Computed values

r2SCAN gives Ba2Y2O5 (P2_1/c) a mean NN distance of 2.225 angstrom, a lattice constant a of 9.321 angstrom, a b-axis length of 7.481 angstrom, a lattice parameter c of 6.521 angstrom, a cell angle beta (conventional cell) of 102.4 ° and a mean distance between the yttrium site and the 4 closest atoms of 2.141 angstrom.

PBEsol gives Na2FeBr4 (Cmmm) (up-up-down spin configuration) a mean NN distance of 2.699 angstrom.

PBEsol predicts that Pd3Sn (Fm-3m) (at the lattice parameters of Ni3Sn) has a mean NN distance of 2.532 angstrom and a mean distance between the palladium site and the 8 closest atoms of 2.532 angstrom.

PBEsol predicts that Er2SbSe (R-3m) (at the lattice parameters of Sc2SbSe) has a mean NN distance of 2.771 angstrom and a mean distance between the erbium site and the 6 closest atoms of 2.801 angstrom.

r2SCAN predicts that HfPd5 (Cmmm) (at the lattice parameters of MoPd5) has a mean NN distance of 2.744 angstrom and a mean distance between the hafnium site and the 12 closest atoms of 2.756 angstrom.

PBEsol predicts that EuPd5 (P6/mmm) (at the lattice parameters of EuNi5) has a mean NN distance of 2.469 angstrom and a mean distance between the Pd site and its first-shell neighbors of 2.412 angstrom.

PBEsol gives SrMnPb (P4/nmm) (at the lattice parameters of SrMnGe) a mean NN distance of 2.818 angstrom and a mean distance between the lead site and the 4 closest atoms of 2.661 angstrom.

r2SCAN gives TaTiMoPd (P4mm) (at the lattice parameters of HfTiMoPd) a mean NN distance of 2.770 angstrom and a mean distance between the tantalum site and the 14 closest atoms of 2.987 angstrom.

r2SCAN gives LuCu6N8 (Fm-3m) (on the lattice of LuCu6O8) a mean NN distance of 1.928 angstrom and a mean distance between the nitrogen site and the 3 closest atoms of 1.899 angstrom.

r2SCAN gives Ti2CoNiSi2 (R3m) (+3% biaxial (0001) strain at constant perpendicular cell length) a mean NN distance of 2.387 angstrom, a shortest Ni nearest-neighbour distance of 2.389 angstrom and a longest Ni–neighbour distance in the first coordination sphere of 2.442 angstrom.

r2SCAN gives Mn2PtIn3 (P4/mmm) (on the lattice of Mn2NiIn3) a mean NN distance of 2.838 angstrom and a mean distance between the platinum site and the 12 closest atoms of 2.903 angstrom.

r2SCAN gives BaIrGeO6 (P312) (+2% biaxial strain in the (0001) plane, other dimensions held) a mean NN distance of 2.020 angstrom, a shortest Ba nearest-neighbour distance of 2.723 angstrom and a longest Ba–neighbour distance in the first coordination sphere of 2.723 angstrom.

r2SCAN predicts that CaPb2Te3 (Immm) (+1% axial strain along [010] at fixed cross-section) has a mean NN distance of 3.234 angstrom, a shortest Ca nearest-neighbour distance of 3.212 angstrom and a longest Ca–neighbour distance in the first coordination sphere of 3.279 angstrom.

r2SCAN gives Ta2W4Mo (R-3m) (+2.4% axial strain along [0001] at fixed cross-section) a mean NN distance of 2.752 angstrom, a shortest Mo nearest-neighbour distance of 2.769 angstrom and a longest Mo–neighbour distance in the first coordination sphere of 2.828 angstrom.

HSE06 predicts that Ba4CdO5 (I4/m) (at the lattice parameters of Ba4SrO5) has a mean NN distance of 2.592 angstrom and a mean distance between the cadmium site and the 6 closest atoms of 2.582 angstrom.

PBEsol predicts that CaC2 (I4/mmm) (+4.5% biaxial strain in the (001) plane, other dimensions held) has a mean NN distance of 1.689 angstrom, a shortest C nearest-neighbour distance of 1.263 angstrom and a longest C–neighbour distance in the first coordination sphere of 1.263 angstrom.